| Compound | Space group | Case | Functional | Remark | Result |
|---|---|---|---|---|---|
| tetragonal AgCuSn | No. 139 | - | LDA | doubtful: it includes the strain energy of another functional's geometry | formation energy from the elements 0.0 eV per atom |
| rhombohedral CoNiSi4 | No. 166 | - | PBEsol | - | density of states within about 0.4 eV of the Fermi energy 0.185 states/eV per atom |
| tetragonal NaAgCl2 | No. 123 | superlattice, 1/1 stacking | PBEsol | - | formation energy from the elements -1.1 eV per atom |
| molybdenum ditelluride | - | two-dimensional (2D) nanosheet, bilayer, parallel stacking, Te over Te | MS2 | - | ionization potential 5.0 eV |
| hexagonal Ba6PNBi2 | No. 187 | superlattice, 2/2 stacking | HSE06 | - | computed bandgap energy 0.8 eV |
| Ga2SeS | - | sheet, two layers, turned 180°, S over a hollow | PBEsol+D3 | doubtful | electron affinity χ 3.6 eV |
| orthorhombic YNiCo | No. 74 | - | r²SCAN | - | magnetic moment per atom 0.3 μB per atom |
| cubic ordered Mo0.5W0.5O3 | No. 225 | superlattice, 1/1 stacking | PBE | doubtful: the gap is so narrow that the bands may be inverted | hole effective mass (harmonic mean over directions) 1.740 m₀ |
| rhombohedral CsRbSnCl6 | No. 166 | superlattice, 2/2 stacking | HSE03 | - | computed bandgap energy 3.6 eV |
| monoclinic Ga4PAsBiSb | No. 8 | superlattice, 1/1 stacking | PET-OMat-S (machine-learned potential) | - | atomic volume 27 Å³ per atom |
| MoAlN2 | P3m1 | - | PBEsol | - | atomic volume 11 Å³ per atom |
| gallium selenide | - | two-dimensional (2D) nanosheet, bilayer, one layer rotated by 180°, Se directly above Se | LDA | - | ionization potential 5.8 eV |